At the r²SCAN+rVV10 level, a surface Ta atom (bonded to 10 Ta, and to Al of the adsorbate; level with the adsorbate-free surface's top heavy atom) beside reacted AlMe3 (split into C2H5Al (on Ta), H (on Ta) and CH3 (on Ta)) on adsorbate-free Ta (110) facet (θ = 0.81 nm⁻²) (remark: other products may be lower) shows a shortest bond length Ta-Ta of 2.73 Å, a longest bond length Ta-Ta of 3.38 Å and a bond length Ta-Al (to the adsorbate) of 2.69 Å.